compound  symmetry  case  functional  result
trigonal PS$_{2}$  P$\bar{3}$m1  using the AsS$_{2}$ cell parameters  r²SCAN+rVV10  electronic DOS in a window of about ±0.2 eV centered on the Fermi energy 0.453 states/eV per atom; mean carrier speed at the Fermi energy 5.440 10⁵ m/s
tetragonal Fe-Cu compound FeCu$_{3}$  I4/mmm  -  DFT-PBEsol  frequency of the lowest Γ-point optical mode (negative values denote imaginary frequencies) 194.5 cm^-1